Simulation summary

Crystal; Space group; Case; Method; Remark; Result
SnO; Pmn2_1, orthorhombic; uniaxially strained by +2% along [001]; revPBE+D3(BJ); doubtful: it relaxed to a cell whose proportions differ from the given one's by over 8%; mean electron effective mass 0.28 electron masses
InGaAs2; R3m, rhombohedral; biaxial ε_∥ = -4.5%, (0001) plane; DFT-PBE; -; strain normal to the (0001) plane 2.426 %
KNaH2Te2; Pm, monoclinic; uniaxially strained by +1.2% along [010]; GW (G₀W₀@PBE); -; computed smallest direct gap 3.744 eV
ScZrTaV; Pmm2; +0.75% biaxial strain in the (001) plane; revPBE; -; "density of states within about 0.2 eV of the Fermi level 1.077 states/eV per atom; mean Fermi velocity 3.127 10⁵ m/s"